the third transition state in the aqueous cleavage of the Ge-N bond of Ge(OH)3-NHGeH3 (a cluster model of germanium oxynitride) by H2O2 (keeping its O-O bond), 3 further explicit waters, etchant at 1 mol/L, associative path; at this point: Ge-O breaks
functional: ωB97M-V/SMD//B3LYP-D4
Ge-N Wiberg bond order (bond to the leaving group): 0.53
intrinsic atomic orbital charge on the central Ge: 1.67 e
intrinsic atomic orbital charge on the leaving N: -0.84 e